Simulation summary

compound  system  functional  remark  max. recoil KE of any Mo slab atom [eV]
clean Mo(110) surface  one impact of a neutral 5 eV F atom, at normal incidence, aiming point 0.1 Å from the highest Mo atom, line of incidence 0.10 Å from surface Mo and 1.47 Å from Mo at a depth of 2.1 Å, substrate at 0 K  r²SCAN molecular dynamics  the total energy wasn't well conserved; one trajectory, not a mean  3.48